Nb3Mo3Co7 (R3m), +1% uniaxial strain along [0001] / GGA-PBEsol / electronic DOS in a window of about ±0.4 eV centered on the Fermi energy: 1.175 states/eV per atom
Ru3NiSi8 (No. 221) / BLYP (remark: doubtful: it includes the strain energy of another functional's geometry) / heat of formation: -0.07 eV/atom
ordered Nb0.75Ta0.25O2 (No. 65) / GGA-PBEsol / electronic DOS in a window of about ±0.4 eV centered on the Fermi energy: 0.462 states/eV per atom
KScSn2O6 (P4/mmm) / GGA-PBE / softest optical mode frequency at q = 0 (negative if unstable): -262.8 cm-1
TiBi2LaO6 (No. 146) / PET-OMat-S (machine-learned potential) / softest optical mode frequency at q = 0 (negative if unstable): 66.28 cm-1
TiWO5 (I4mm), on the lattice of HfWO5 / GGA-PBEsol (remark: doubtful) / average electron effective mass: 0.39 m_0
ordered Sn0.125Si0.375Ge0.5 (No. 215), biaxially strained by +2% in the (001) plane / MACE-MPA-0 (machine-learned potential) / softest optical mode frequency at q = 0 (negative if unstable): 78.98 cm-1
IrCu (P-6m2), +2.25% biaxial strain in the (0001) plane / GGA-PBE / softest optical mode frequency at q = 0 (negative if unstable): 98.17 cm-1